First-principles data

r2SCAN predicts that K2GeSi3O9 (P63/m) has a ⟨V_Bader⟩(K) of 19.1 Å3, a ⟨V_Bader⟩(Ge) of 5.8 Å3, a ⟨V_Bader⟩(Si) of 2.8 Å3 and a ⟨V_Bader⟩(O) of 15.2 Å3.
r2SCAN predicts that Ti₃Si (#86) has a bulk modulus K of 132 GPa.
r2SCAN gives ScPt2Si3 (C2/m) an unscreened free-carrier plasma energy ħω_p of 3.20 eV, a minimum unscreened plasma energy over polarizations of 2.20 eV, a lowest plasmon energy of 19.27 eV, a percentage of solar radiation absorbed by an opaque slab of 50 %, a visible light transmission (VLT) through a 10 nm film of 25 % and a width of the hyperbolic region of 0.00 eV.
r2SCAN gives Ba2SrV2O8 (R-3m) a shear modulus G of 33.9 GPa, a Young's modulus of 89.4 GPa, a Poisson's ratio (μ) of 0.32, a crystal density of 4.91 g/cc, a modulus of hydrostatic compression of 79.8 GPa and a universal anisotropy index (5G_V/GR + KV/KR − 6) of 0.23.
r2SCAN predicts that La₂RhAu₃Ge₄ (#115) has a closest Au–Ge contact distance of 2.54 Å, a closest Rh–Ge contact distance of 2.56 Å and a closest La–Ge contact distance of 3.37 Å.
HSE06 predicts that Li₈CeO₆ (#148) has a computed Eg^dir of 4.59 eV and a computed band gap including spin-orbit coupling of 4.52 eV.
r2SCAN predicts that PrPdIn (#189) has an indium 5p occupation number per atom of 2.1 and an In 5p-band center vs. EF (occupied states) of -2.14 eV.
r2SCAN+U predicts that FeCr₂V₃(PO₄)₆ (#1) has an iron 3d occupation number per atom of 5.6, a centroid of the occupied Fe 3d PDOS (E_VBM = 0) of -7.18 eV, a chromium 3d occupation number per atom of 4.0, a centroid of the occupied Cr 3d PDOS (E_VBM = 0) of -4.13 eV, a vanadium 3d occupation number per atom of 3.1 and a centroid of the occupied V 3d PDOS (E_VBM = 0) of -2.47 eV.